## LiCeNSe (P4/nmm)
r2SCAN+D4 results
density: 5.67 g/cc

## KNaLiP (P-3m1)
r²SCAN results
density: 1.74 g/cc
E_compound − E_competing phases: 37 meV/atom
E_coh: 2.24 eV atom⁻¹

## IrPtCuBe (P4/nmm)
PBEsol results
density: 15.94 g/cc
electronic DOS g(E_F): 0.79 per eV per atom

## CsSn2IBr4 (I4/mcm)
r2SCAN+rVV10 results
density: 4.65 g/cc
E_compound − E_competing phases: 23 meV/atom
E_coh: 2.98 eV atom⁻¹

## BeB (P213)
r²SCAN results
density: 2.34 g/cc
E_coh: 4.24 eV atom⁻¹
electronic DOS g(E_F): 0.214 per eV per atom

## AlVO4 (C2/m)
r²SCAN results
density: 3.70 g/cc
E_compound − E_competing phases: 11 meV/atom
E_coh: 6.12 eV atom⁻¹

## Lu2Ir2Al (Immm)
PBEsol results
density: 13.44 g/cc
electronic DOS g(E_F): 0.44 per eV per atom

## LaZnSbO (P4/nmm)
r²SCAN results
density: 6.62 g/cc
E_compound − E_competing phases: -67 meV/atom
E_coh: 4.63 eV atom⁻¹